First-principles data

[MACE-MPA-0 (machine-learned potential)] HgPbSn3Se5 [Cm, #8] (remark: doubtful: the cell and its end members may not have kept one structure): mixing energy relative to Sn4HgSe5 and Pb4HgSe5 in the C2/m structure = 1.616 meV/atom